Formula, Space group, System, Method, Result
PtNiSi2, "Pmn21, #31", "(010)-oriented surface, slab thickness = 16.2 Å", DFT-r2SCAN, density of states within about 0.2 eV of the Fermi level 0.389 states/eV per atom
ordered NbAs0.25P0.75, "C2, #5", -, DFT-PBE, lattice constant a 4.779 Å; lattice constant b 11.51 Å; lattice constant c 4.779 Å
TaWMoS6, P3m1, "N substituting for S (site 4 of 6), 1 in 24", r2SCAN+D3(BJ)-ATM, density of states within about 0.4 eV of the Fermi level 0.258 states/eV per atom
Cr3Si, Pm-3n, -, DFT (LDA), density of states within about 0.4 eV of the Fermi level 0.672 states/eV per atom
GeSe2, Pa-3, -, DFT-PBEsol, volume 24.2 Å³ per atom
Al2NP, R3m, -, DFT-PBE, lattice constant a 3.480 Å; lattice constant c 17.48 Å
BaPbNb2O6, Fm-3m, "neutral H interstitial, 30-atom cell, from the pure elements", SevenNet-0 (machine-learned potential), formation energy 0.96 eV
wurtzite InSb, -, "(10-10)-oriented surface, slab thickness = 12.1 Å", PET-MAD-S 1.6 (machine-learned potential), surface energy 0.40 J/m²
Co3Ag, "Pm-3m, #221", -, DFT-PBEsol, volume 12.0 Å³ per atom
Al12P10SbAs, "Amm2, #38", -, PET-MAD-S 1.6 (machine-learned potential), bulk modulus 75 GPa
TiTaAl6, Cmmm, "neutral Al vacancy (site 3 of 3), 32-atom cell, from the pure elements", DFT (LDA), formation energy 2.42 eV
CoPt, -, "(11-20) slab, thickness ≈ 8 Å, indexed as {110} in the underlying cubic cell, Ir substituted for the outermost Co", DFT-PBE, density of states within about 0.2 eV of the Fermi level 1.288 states/eV per atom; spin polarisation near the Fermi level -42.61 %; largest spin moment on one atom 1.991 μB